copper(II) fluorosulfate in P-1 by HSE → calculated monolayer band gap 4.18 eV
LiNO2·H2O in P21/c by HSE → calculated monolayer band gap 4.79 eV
Mo3SCl7 in P3m1 by HSE → calculated monolayer band gap 2.47 eV
MgPuBr4 in P2/m by HSE → calculated monolayer band gap 0.84 eV
InSe3 in P1 by HSE → calculated monolayer band gap 1.75 eV
Tl2Bi2SnO6 in P-3 by r2SCAN+rVV10 → calculated monolayer band gap 3.43 eV, calculated lowest single-layer direct bandgap 3.61 eV, calculated monolayer band gap with spin-orbit coupling 3.26 eV
BiInSe3 in Cmc21 by HSE → calculated monolayer band gap 1.69 eV
Sb2O2(SO4) in P21212 by HSE → calculated monolayer band gap 5.46 eV
Ge3AsP2 in C2/m by r2SCAN+rVV10 → calculated monolayer band gap 1.97 eV, calculated lowest single-layer direct bandgap 2.09 eV
VS3 in P21/m by HSE → calculated monolayer band gap 1.57 eV
Sr2ScO3I in P4/nmm by r2SCAN+rVV10 → calculated monolayer band gap 4.41 eV, calculated lowest single-layer direct bandgap 4.45 eV, calculated monolayer band gap with spin-orbit coupling 4.15 eV
SnP2S6 in R3 by r2SCAN+rVV10 → calculated monolayer band gap 1.75 eV, calculated lowest single-layer direct bandgap 1.75 eV, calculated monolayer band gap with spin-orbit coupling 1.74 eV
ordered ZrSe1.5S0.5 in Pmn21 by HSE → calculated monolayer band gap 1.25 eV
Ti2NbTe6 in C2/m by r2SCAN+rVV10 → calculated monolayer band gap 0.00 eV
CoIrCl6 in P1 by HSE → calculated monolayer band gap 1.19 eV
SbP5O15 in P21/m by HSE → calculated monolayer band gap 1.92 eV